Calculated properties

Calculations on Ru3As2P10 (space group P1) with r2SCAN meta-GGA (remark: doubtful) yield a hole mass (harmonic mean over directions) of 0.582 m_e. Calculations on Ba2MnO3 (space group Immm) with PET-OMat-S (machine-learned potential) (remark: without LO-TO splitting) yield a highest zone-center phonon of 423 cm-1. Calculations on monoclinic LiHg$_{2}$TlSe$_{3}$S (space group Cm) with GGA-PBEsol yield a bulk modulus of 39 GPa. With RPA@r2SCAN, we obtain for rhombohedral SrMgNH (space group R3m) a formation energy of -0.6 eV/atom. With OFR2, we obtain for tetragonal HfAu$_{2}$Zn (space group P4/mmm) a density of states within about 0.2 eV of the Fermi level of 0.604 states/eV per atom and a mean Fermi velocity of 6.075 10⁵ m/s. Calculations on monoclinic Cd$_{3}$In$_{2}$GaBi$_{3}$S$_{3}$ (space group Cm) with BEEF-vdW (remark: doubtful: it includes the strain energy of another functional's geometry) yield a formation energy of -0.3 eV/atom. Calculations on cubic SrF2 (space group Fm-3m) with GGA-PBEsol yield a shear modulus (Hill average) of 34.46 GPa, a Young's modulus (Hill average) of 89.44 GPa, an elastic constant C11 of 125.5 GPa, an elastic constant C12 of 47.81 GPa, an elastic constant C44 of 31.80 GPa and a Poisson's ratio (Hill average) of 0.298. As measured, it has a shear modulus of 34.95 GPa (fluorite, 298 K, Hill average of single-crystal constants, ultrasonic pulse), a Young's modulus of 85 GPa (single crystal), a C11 of 123.5 GPa (fluorite, single crystal, 300 K, ultrasonic), a C12 of 45 GPa (cubic, single crystal, 298 K), a C44 of 30.4 GPa (single crystal) and a Poisson's ratio of 0.29 (cubic, polycrystal, 293 K). Calculations on GaAl2N2As (space group Cm) (on the lattice of GaAl2N2P) with r2SCAN meta-GGA yield a theoretical band gap of 0.0 eV. Calculations on tetragonal Y$_{3}$CuZn$_{2}$ (space group P4/mmm) with HSE06 hybrid DFT (remark: without LO-TO splitting) yield a highest zone-center phonon of 154 cm-1. With GGA-PBEsol, we obtain for tetragonal ZrVW$_{2}$ (space group P4/mmm) (keeping the NbVW$_{2}$ lattice) a resistivity at 300 K of 15 μΩ cm. Calculations on tetragonal NaCdP (space group P4/nmm) with PET-OMAD-S (machine-learned potential) yield a formation energy of -0.3 eV/atom. Calculations on KNaAg2Se2 (space group P-3m1) with PBEsol+D3(BJ) (remark: doubtful: it relaxed to a cell whose proportions differ from the given one's by over 8%) yield a formation energy of -0.6 eV/atom.